Calculated properties

At the r2SCAN meta-GGA level, titanium dioxide (TiO2) (P42/mnm) (using the SnO2 cell parameters) shows a calculated minimum vertical band gap of 1.876 eV. Measurements on unstrained TiO2 (rutile, P42/mnm) find a smallest direct gap of 3.2 eV.